First-principles data

The (001) surface of SrSnS2 (space group P21/c) (ending in S over Sn) was studied in r2SCAN+rVV10, where its γ_surf equals 0.54 J m⁻².